Calculated properties

formula  symmetry  case  theory  remark  result
diamond(100)-(2×1), with one H on each dimer atom, after replacing 1.0 H per nm² by F  -  surface area of 1.01 nm² per cell  r2SCAN+rVV10  this method missed its lab check on level shifts  shift of the vacuum level from the unmodified surface (against the potential deep in the slab) 0.30 eV
adsorbed Au atom on free-standing monolayer 2H-WSe2 under 2% biaxial compressive strain  -  -  r2SCAN+rVV10 + SOC  such values missed their lab check  transition level above valence band (+1/0) -0.27 eV; transition level below conduction band (+1/0) 1.69 eV; transition level relative to the vacuum level (+1/0) -5.30 eV; transition level above valence band (0/-1) 1.09 eV; transition level below conduction band (0/-1) 0.33 eV; transition level relative to the vacuum level (0/-1) -3.93 eV
InP (indium phosphide)  -  In antisite on the P site, charge -1, spin 1/2, about Cs symmetry, nucleus: P with 4 In at 2.56 to 2.57 Å, 4.26 Å from the atom with the most spin, mean of 2 alike  DD-PBE0 on HSE06 geometries  the isotropic part lacks core polarization  isotropic ³¹P hyperfine coupling a 77.7 MHz; axial ³¹P hyperfine coupling b (A∥ = a + 2b) 20.3 MHz
(10-14) facet of MgCl2  -  reaction Mg(acnac)* + Cl* + Hacnac(g) → Mg(acnac)2* + HCl(g) (acnac = 4-iminopent-2-en-2-olate) at a top Mg atom (originally bonded to 5 Cl), surface area of 1.56 nm² per cell  r2SCAN+rVV10  not checked against measurements  reaction energy of the ligand's uptake 0.18 eV
clean (111) surface of nickel  -  surface Ni atom (bonded to 9 Ni, and to Co of the adsorbate; 0.1 Å below the adsorbate-free surface's top heavy atom) beside the adsorbed product of the step CoCp(CO)2 → Co(C5H5)(CO)* + CO*, areal coverage of 1.20 per square nanometer  PBEsol ΔSCF on r2SCAN+rVV10 geometries  its lab check passed, but had no case like this; the product may have lower forms; about the mean of a spin-split line  core-level Ni 2p3/2 binding-energy shift (relative to the substrate's own line) 0.00 eV
rock-salt lead sulfide  -  Cu interstitial defect, each chemical potential set to the energy per atom of the pure element  HSE  a lower state may be missing; not checked against measurements  formation energy with Fermi level in mid gap 0.80 eV; most stable charge with Fermi level in mid gap 1 e; formation energy with Fermi level at valence band top (charge +1) 0.39 eV
amorphous In-Ga oxide (In:Ga = 2:1)  -  O atom (bonded to 2 In and 2 Ga; 2.63 Å from the defect) at an O vacancy (charge +2; the missing O was bonded to 2 In and 1 Ga; nearest metals Ga at 2.0 Å, In at 2.0 Å, In at 2.5 Å, In at 3.4 Å and In at 3.4 Å)  HSE06 on r2SCAN geometries  such values missed their lab check; a learned potential made the glass  quadrupole coupling C_Q of ¹⁷O 1.60 MHz
Pt2Si (diplatinum silicide)  #139  free-standing [110] nanowire (d = 0.92 nm), Pt16Si8 per period, 24 atoms in total  PBEsol on rescaled r2SCAN geometries  -  density of states at the Fermi level 0.230 states/(eV atom)
gas-phase dissociative ionization e⁻ + AlCl2(dmp) → AlCl2 + dmp⁺ (rearranged) + 2 e⁻  -  dmp: 3-dimethylaminopropyl  CCSD(T)//ωB97X-D3(BJ)  not checked against measurements  thermochemical threshold energy at 0 K 9.77 eV
amorphous-phase Ga2O3  -  O atom (bonded to 3 Ga; 3.56 Å from the defect) at interstitial H (charge +1; as a hydroxyl; nearest metals Ga at 2.5 Å, Ga at 2.5 Å, Ga at 2.7 Å, Ga at 2.9 Å and Ga at 3.1 Å)  LAK on r2SCAN geometries  such values missed their lab check; a learned potential made the glass  quadrupole coupling C_Q of ¹⁷O 3.82 MHz
MgZnO2  #26  K interstitial defect, ordered alloy, under the most favorable growth conditions for the defect, Δμ_K = -0.62 eV relative to the elemental phase  r2SCAN with HSE06 band edges + a hydrogenic model with r2SCAN's band mass  a lower state may be missing; the host itself is unstable; the chemical potentials are unsure; not checked against measurements  formation energy with Fermi level at valence band top (charge 0) 4.67 eV
aminated monoclinic HfO2(001), with 3.8 bridging NH2 and 3.8 bridging OH per nm²  -  surface Hf atom (bonded to 6 O, and to F of the adsorbate; 1.6 Å below the adsorbate-free surface's top heavy atom) beside reacted NF3 (split into F2N (on N) and F (on Hf)), coverage 0.95 per nm²  PBEsol ΔSCF on r2SCAN+rVV10 geometries  its lab check passed, but had no case like this; the surface is metastable, as it has a lower form; other products may be lower; less sure for a transition metal in a compound  core-level Hf 4f7/2 binding-energy shift (relative to the substrate's own line) 0.21 eV